Calculated properties

Task: estimate the PBEsol result for Mg4ZnSb (R-3m, #166).
Answer: V/N 24 A^3/atom